Calculated properties

Within r²SCAN+U+rVV10 shifted to the HSE06 gap, RbMgCoCl$_5$ (space group C2/c) is found to have a refractive index at long wavelengths of 1.67, an electronic permittivity of 2.80, a refractive index at 589 nm of 1.70, a birefringence at long wavelengths of 0.022, a birefringence at 589 nm of 0.025 and a Abbe number of 43.